Computed values

crystal; space group; method; Re(ε) at 633 nm; ε2 at 633 nm
La4RhZn3; P4/mmm; r2SCAN; -2.3; 19
intermetallic MgAuBi; #216; r2SCAN+rVV10; 10; 15
chromium manganese zinc nitride (CrMn2ZnN); #123; r2SCAN; 1.6; 19
titanium gallium boride (Ti2GaB2); #65; r2SCAN; 4.5; 18
intermetallic Hf6ZnBi2; #189; r2SCAN; 5.1; 23
intermetallic Sr4CuAu3; #25; r2SCAN; -4.9; 9.0
YWB3; P21/m; r2SCAN; 2.1; 17
intermetallic NbWRhIr; #119; r2SCAN; 13; 35